Calculated properties

Crystal  System  Theory  Remark  ETS − E(gas-phase reactant) [eV]
reaction Ru(cymene)(tmm)* → Ru(cyclo[C(C(CH3)2)CHCHC(CH3)CHCH])(tmm)* + H* on Ru(0001) precovered with 1.9 tmm per nm²  1.59 nm² cell, cymene: p-cymene, tmm: trimethylenemethane  rev-vdW-DF2  this method missed its lab check on clean surfaces' barriers; the barrier may be too high, as the path starts above the reactants' lowest state; any barrier to entering the layer is left out  0.00